DFT results

Calculations on a surface Hf atom (bonded to 6 O, and to O of the adsorbate; 3.1 Å below the adsorbate-free surface's top heavy atom; one of 2 alike) beside adsorbed atomic O on amorphous HfO2 with 6.7 OH per nm² (coverage 0.84 per nm²) with PBEsol ΔSCF on r2SCAN+rVV10 geometries (remark: its lab check passed, but had no case like this; one small patch, and a learned potential made the glass; a bond of the surface opens; less sure for a transition metal in a compound) yield a binding energy offset of the hafnium 4f7/2 photoemission peak from the substrate's own peak of 0.20 eV.